monoclinic K2SrNpO4 in P2/m by r2SCAN+U -> nearest neighbours (Np–O) 2.19 Å, nearest neighbours (Sr–O) 2.51 Å, nearest neighbours (K–O) 2.74 Å
orthorhombic Sc2GaAl3 in Pmm2 by r2SCAN -> nearest neighbours (Ga–Al) 2.53 Å, nearest neighbours (Al–Al) 2.55 Å, nearest neighbours (Sc–Al) 2.99 Å, nearest neighbours (Sc–Ga) 3.00 Å
rhombohedral CoRh2Ga4 in R-3m by r2SCAN -> nearest neighbours (Rh–Ga) 2.49 Å, nearest neighbours (Co–Ga) 2.58 Å
orthorhombic NaPO3 in Pnma by r2SCAN -> nearest neighbours (P–O) 1.48 Å, nearest neighbours (Na–O) 2.25 Å
monoclinic Hf2Ru3Si4 in C2/c by r2SCAN -> nearest neighbours (Ru–Si) 2.35 Å, nearest neighbours (Hf–Si) 2.68 Å
orthorhombic MgHf2Zr2 in Cmcm by r2SCAN -> nearest neighbours (Hf–Zr) 3.10 Å, nearest neighbours (Mg–Zr) 3.16 Å
monoclinic Sr2Pd6Bi in C2/m by r2SCAN -> nearest neighbours (Pd–Bi) 2.70 Å, nearest neighbours (Pd–Pd) 2.71 Å, nearest neighbours (Sr–Pd) 3.06 Å
monoclinic ScInCrCl6 in C2 by r2SCAN+U+rVV10 -> nearest neighbours (Cr–Cl) 2.40 Å, nearest neighbours (Sc–Cl) 2.44 Å, nearest neighbours (In–Cl) 3.04 Å
Zr13Rh2 in P-1 by r2SCAN -> nearest neighbours (Zr–Rh) 2.64 Å, nearest neighbours (Zr–Zr) 2.89 Å
orthorhombic LiSr2AlSi2 in Ibam by r2SCAN -> nearest neighbours (Al–Si) 2.60 Å, nearest neighbours (Li–Si) 2.74 Å, nearest neighbours (Li–Sr) 3.20 Å
triclinic Ca3Fe2Mo2O12 in P1 by r2SCAN+U -> nearest neighbours (Mo–O) 1.81 Å, nearest neighbours (Fe–O) 1.94 Å, nearest neighbours (Ca–O) 2.32 Å
K4HfS4 in P-1 by r2SCAN+rVV10 -> nearest neighbours (Hf–S) 2.37 Å, nearest neighbours (K–S) 3.05 Å
hexagonal La3Pd2AgIn3 in P-62m by r2SCAN -> nearest neighbours (Ag–In) 2.87 Å, nearest neighbours (Pd–In) 3.00 Å, nearest neighbours (La–Pd) 3.14 Å
tetragonal LaCrGa5 in P4/mmm by r2SCAN -> nearest neighbours (Cr–Ga) 2.60 Å, nearest neighbours (Ga–Ga) 2.67 Å, nearest neighbours (La–Ga) 3.14 Å
orthorhombic MnRh4Ga3 in Pmmm by r2SCAN -> nearest neighbours (Rh–Ga) 2.55 Å, nearest neighbours (Mn–Rh) 2.61 Å
NaBaTbWO6 in F-43m by r2SCAN -> nearest neighbours (W–O) 1.92 Å, nearest neighbours (Tb–O) 2.24 Å, nearest neighbours (Ba–O) 2.95 Å, nearest neighbours (Na–O) 2.95 Å
RaSrSe2 in R-3m by r2SCAN+rVV10 -> nearest neighbours (Sr–Se) 3.17 Å, nearest neighbours (Ra–Se) 3.36 Å
K2Na2Eu4Nb2O13 in C2/c by r2SCAN -> nearest neighbours (Nb–O) 1.84 Å, nearest neighbours (Na–O) 2.26 Å, nearest neighbours (Eu–O) 2.34 Å, nearest neighbours (K–O) 2.80 Å
Zn2PAt in I-42d by r2SCAN+rVV10 -> nearest neighbours (Zn–P) 2.28 Å, nearest neighbours (Zn–At) 2.96 Å
Li2SrYF8 in I-4 by r2SCAN -> nearest neighbours (Li–F) 1.87 Å, nearest neighbours (Y–F) 2.25 Å, nearest neighbours (Sr–F) 2.47 Å
tetragonal Mg4AgIn3 in P4/mmm by r2SCAN -> nearest neighbours (Mg–Ag) 2.85 Å, nearest neighbours (Mg–In) 3.15 Å
Cs4KMg3Br12 in Im-3m by r2SCAN+rVV10 -> nearest neighbours (Mg–Br) 2.51 Å, nearest neighbours (K–Br) 2.99 Å, nearest neighbours (Cs–Br) 3.89 Å
orthorhombic TiFeCoNi in Pmmm by r2SCAN -> nearest neighbours (Fe–Co) 2.53 Å, nearest neighbours (Ti–Ni) 2.53 Å
triclinic Tl5Np2Cl12 in P1 by r2SCAN+U -> nearest neighbours (Np–Cl) 2.54 Å, nearest neighbours (Tl–Cl) 2.92 Å
Ca2YGaO in P4/mmm by r2SCAN -> nearest neighbours (Ca–O) 2.34 Å, nearest neighbours (Y–O) 2.40 Å, nearest neighbours (Y–Ga) 3.31 Å
Sr3MgIn2 in Cmmm by r2SCAN -> nearest neighbours (Sr–In) 3.45 Å, nearest neighbours (Sr–Mg) 3.54 Å
triclinic C4H18N2O9P2Zn in P-1 by r2SCAN+rVV10 -> nearest neighbours (H–O) 0.98 Å, nearest neighbours (N–H) 1.04 Å, nearest neighbours (H–C) 1.09 Å, nearest neighbours (P–O) 1.52 Å, nearest neighbours (Zn–O) 1.92 Å
Ba2AuSi in Cmcm by r2SCAN -> nearest neighbours (Si–Si) 2.55 Å, nearest neighbours (Ba–Au) 3.26 Å
hexagonal MoRh5 in P-62m by r2SCAN -> nearest neighbours (Rh–Rh) 2.67 Å, nearest neighbours (Mo–Rh) 2.68 Å
hexagonal Sr2Pd3Zn in P6_3/mmc by r2SCAN -> nearest neighbours (Pd–Zn) 2.70 Å, nearest neighbours (Sr–Pd) 3.17 Å
orthorhombic Rb2CdPb in Cmcm by r2SCAN -> nearest neighbours (Cd–Pb) 2.85 Å, nearest neighbours (Rb–Pb) 3.92 Å
tetragonal V5GaGe2 in I4/mcm by r2SCAN -> nearest neighbours (Ga–Ga) 2.41 Å, nearest neighbours (V–V) 2.41 Å, nearest neighbours (V–Ge) 2.54 Å